Compound; Symmetry; Case; Theory; Remark; Calculated band-gap energy [eV]
Rb2AgTaS4 (010); Fddd; film thickness 10.1 Å; HSE06; -; 2.63
TiVSi4 (001); C2/m; film thickness 21.2 Å; HSE06; -; 0.00
GeSi6C (11-20); R3m; film thickness 9.2 Å; r2SCAN; -; 0.00
Li8Pb3 (110); C2/m; film thickness 4.0 Å; HISS; -; 0.00
YPdZn; P-62m; -; r2SCAN+D3(BJ); -; 0.00
PdPtNi3; Pm; -; HSE06; -; 0.00
V4Pt; R-3m; -; r2SCAN; -; 0.00
SrLa2P; R3m; (11-20) surface, 8.1 Å film; PBEsol; -; 0.00
HfTi2Al4; I4/mmm; (101) surface, 16.6 Å film; HSE06; -; 0.00
Sb4O7; P-1; -; HSE06; -; 3.64
RuIr (11-20); P-6m2; film thickness 4.1 Å; HSE12s; -; 0.00
Ba2NiF6; -; (0001) surface slab, film thickness ~9 Å, plane indexed on the ordered lattice; HSE06; -; 5.92
Zr6In2N (111); Fm-3m; film thickness 20.6 Å; LDA; -; 0.00
SrPd2Al; P63/mmc; (10-10) surface, 11.3 Å film; PBEsol; -; 0.00
RuIrNi2Al4; R-3m; -; HSE06; -; 0.00
epsilon-Au3In (001); -; film thickness 10.3 Å; PBEsol; -; 0.00
La2NiAgZn (001); P2_1/m; film thickness 6.9 Å; HSE06; -; 0.00
SrPb2V2O8; R-3m; -; HSE06; -; 4.46
Ni3GeSe4; I-42m; (100) surface, 10.7 Å film; vdW-DF-cx; -; 0.00
TiV4Mo; Cmmm; -; HISS; -; 0.00
Cd3SSe2 (10-10); P6_3mc; film thickness 3.7 Å; HSEsol; -; 2.61
NaLi2CrO4 (100); I-42m; film thickness 7.5 Å; HSE06; doubtful; 1.11
Pt3Bi4Te2; P31m; (10-10) surface, 12.2 Å film; PBEsol; -; 0.00
ZrTiMo2C4 (010); C2/m; film thickness 4.6 Å; r2SCAN; -; 0.00
Pt3S2Se2Te2 (010); Cm; film thickness 5.8 Å; PBEsol; -; 0.00
Sc5Rh4Sn; P4/mmm; (110) surface, 8.9 Å film; N12; -; 0.00
Mg2ZnCdS4; Cm; -; HSE06; -; 3.43
cesium tetrabromogallate (100); Pnma; film thickness 12.2 Å; HSE12; -; 5.17
Au2CuSn4 (001); C2/m; film thickness 17.6 Å; r2SCAN+D3(BJ)-ATM; -; 0.00
Rb2Tl3AgO2S; Pmm2; -; MS0; -; 0.27
VW2GeSi5; Fmm2; -; r2SCAN; -; 0.00
B2PN; Amm2; -; r2SCAN-L; -; 0.67